Calculated properties

Compound	Symmetry	Method	Density [g/cc]	Decomposition energy ΔEd (compound minus competing phases) [meV atom⁻¹]	Cohesive energy (E_coh) [eV per atom]
Sc₂MoO₆	Pc	DFT (r2SCAN)	4.62	24	6.50